[r2SCAN] Cu3Au-type PtNi3(311) surface, film thickness 6.5 Å (remark: doubtful): net spin moment = 0.76 μ_B/atom
[HSE06] Ru2NiAl3 in P4/mmm, (110) surface, 6.3 Å film: WF = 4.85 eV
[LDA] Br4 Cs1 Cu2 Li1 in I222, No. 23, neutral missing Cu atom (v_Cu), periodic cell with 32 atoms: max. atomic spin moment m_s = 0.325 μ_B
[HSE06] Mo4 Nb2 W1(100) surface in Fmm2, No. 42, film thickness 6.3 Å: calculated energy band gap = 0.00 eV
[r2SCAN+SOC] Rh1 Ta1(101) surface in P4/mmm, No. 123, film thickness 9.1 Å (remark: doubtful: the cells may differ in a second way, such as a distortion that only some of them made, so their differences needn't come from the stated change): average DOS within approximately ±0.2 eV of the Fermi level = 0.848 states/eV per atom
[SevenNet-0 (machine-learned potential)] titanium orthosilicate in P-42_1m, No. 113: average volume per atom = 9.3 Å³/atom
[r2SCAN] MgYAl in P63/mmc, (10-10) surface, 17.4 Å film: average nearest-neighbor distance ⟨d_NN⟩ = 2.978 Å, vertical distance between the film's topmost and bottommost nuclei = 16.30 Å, minimum interatomic distance = 2.917 Å
[PBEsol] CaLa2Cu3 in P4/mmm: average DOS within approximately ±0.2 eV of the Fermi level = 0.870 states/eV per atom
[HSE06] Ir1 Mo1 O6 Ru1 in P3m1, No. 156, neutral missing Ru atom (v_Ru), periodic cell with 36 atoms: total magnetic moment per cell = 6.301 μ_B, max. atomic spin moment m_s = 1.736 μ_B
[r2SCAN+SOC] Cu2HgSiS2Se2 in Fmm2: hole conductivity effective mass (directional harmonic mean) = 0.402 m0
[WC] GaAlSe3 in R3c, neutral Ga-on-Al antisite, 30-atom cell, from the pure elements (remark: doubtful: it includes the strain energy of another functional's geometry): formation energy = 1.10 eV
[HLE16] O5 Pb1 Sr4 in I4, No. 79, neutral Pb-on-Sr antisite (Pb_Sr), periodic cell with 30 atoms: calculated largest gap near E_F = 3.649 eV, calculated HOMO-LUMO gap = 3.649 eV